r2SCANh predicts that Zn7In5N8 (P3m1, #156) has a net magnetic moment μ of 0.00 μB per atom.
r²SCAN predicts that SrB12O19 (Pmn21) has a net magnetic moment μ of 0.00 μB per atom.
HSE predicts that BiMn3(IO3)(SeO3)7 (P1) (remark: the magnetic order is undecided) has a net magnetic moment μ of 0.00 μB per atom.
r²SCAN predicts that Gd2MgHfO6 (P21/c, #14) has a net magnetic moment μ of 0.00 μB per atom.